compound	space group	system	method	remark	energy of formation for net charge +1 with the electron chemical potential at the VBM [eV]	energy of formation for net charge 0 with the electron chemical potential at the VBM [eV]	energy of formation for net charge -1 with the electron chemical potential at the VBM [eV]	formation energy (EF = Eg/2) [eV]
2H-MoTe2	P63/mmc	H on Te's site, in the growth that favours it most, with chemical potentials relative to the elements of -0.71 eV for H and -0.35 eV for Te	r²SCAN+rVV10 with HSE06 band edges	not checked against measurements	2.08	2.54	3.40	2.54